We ran DFT (r2SCAN) on monoclinic OV [C2/m, No. 12] and found that its E_f is -2.23 eV/atom. As measured, OV (face-centred cubic, Fm-3m) has a formation enthalpy of -431.8 kJ/mol (298 K).
When orthorhombic AlFe4GeSc3 [I212121, No. 24] is calculated with DFT (r2SCAN), the V/N is 15.5 Å³ per atom.
When tetragonal ordered Ga0.25Al0.75As [P-4m2, No. 115] is calculated with r2SCAN+rVV10, the E_f is -0.56 eV/atom.
We ran DFT (PBE) on rhombohedral Al5H3O10Pt2 [R-3m, No. 166] and found that its V/N is 9.0 Å³ per atom.
When hexagonal S3Te3Tl2W6 [P-62m, No. 189] is calculated with DFT (r2SCAN), the E_f is -0.31 eV/atom.
When Lu2Cd3S6 [C2/m] is calculated with r2SCAN+rVV10, the bulk modulus B is 62 GPa.
We ran r2SCAN+rVV10 on tetragonal F4NaTl [I41/amd, No. 141] and found that its shear modulus is 30 GPa and its E is 80 GPa.
When orthorhombic LaPt4Si2 [Cmmm, No. 65] (spin-unpolarized) is calculated with DFT (PBE), the E_f is -0.84 eV/atom.